Simulation summary

r2SCAN+rVV10 and r2SCAN run on Ge2P2S6 (Pc) finished: Frohlich constant for electrons = 1.70, stabilisation energy of the electron polaron = 43 meV, conduction-band polaron mass = 1.1 m_0, Fröhlich electron-phonon coupling parameter for holes = 2.43, binding energy E_pol of a hole polaron = 62 meV, polaron-renormalized hole effective mass = 2.5 m_0
DFT (r2SCAN) run on Ca2SnO4 (Imma) (remark: without LO-TO splitting) finished: top zone-centre optical mode = 610 cm-1
r2SCAN+rVV10 run on BaYAuSe3 (Cmcm) finished: computed Eg = 1.50 eV
DFT (r2SCAN) run on LuBi2O4I (P4/mmm), at 300 K finished: percentage ratio of third-order to harmonic forces under classical thermal sampling = 15, four-phonon scattering as a percentage of all scattering of heat-carrying phonons = 10, percentage contribution of tunneling to thermal conductivity = 5
r2SCAN+U run on La2CoCrO6 (P21/c), at 600 K finished: grain-interior phonon thermal conductivity parallel to a at 100 nm grain size = 2.5 W/m·K, b-axis lattice thermal conductivity of a single 100 nm grain = 2.4 W/m·K, phonon thermal conductivity in the c direction inside one 100 nm grain = 2.2 W/m·K
r2SCAN+U run on PrCrTeO6 (P-31c) finished: Pr root mean square displacement (1D RMSD) at 0 K = 0.034 Å, Cr root mean square displacement (1D RMSD) at 0 K = 0.036 Å, Te root mean square displacement (1D RMSD) at 0 K = 0.028 Å, O root mean square displacement (1D RMSD) at 0 K = 0.055 Å
r2SCAN and r2SCAN+rVV10 run on ordered Mg0.5Cd0.5Se (Pmc2_1) (remark: signs depend on the cell's orientation) finished: electro-optic tensor element r33 = 2.00 pm/V, electro-optic tensor element r23 = -1.13 pm/V, electro-optic tensor element r51 = -1.09 pm/V, electro-optic tensor element r42 = -0.97 pm/V, electro-optic tensor element r13 = -0.94 pm/V
r2SCAN with spin–orbit coupling run on orthorhombic Cu2GeSe3 (remark: The undoped crystal's own electrons and holes change the coefficient by 10 μV/K or more up to 10²¹ per cm³ at 300 K, up to 10²¹ at 600 K and up to 10²¹ at 900 K, and the second set's often at heavier doping and lower temperature too. Those values, of which some even have their sign reversed, hang on the overlap, and on giving electrons and holes the same relaxation time. r2SCAN can close a real gap) finished: a-axis Seebeck coefficient αa (undoped, T = 300 K) = 1 μV K⁻¹, a-axis Seebeck coefficient αa (undoped, T = 600 K) = -18 μV K⁻¹, a-axis Seebeck coefficient αa (undoped, T = 900 K) = -32 μV K⁻¹, undoped thermopower at room temperature with ∇T along b = -29 μV K⁻¹, undoped thermopower at 600 K with ∇T along b = -39 μV K⁻¹, undoped thermopower at 900 K with ∇T along b = -23 μV K⁻¹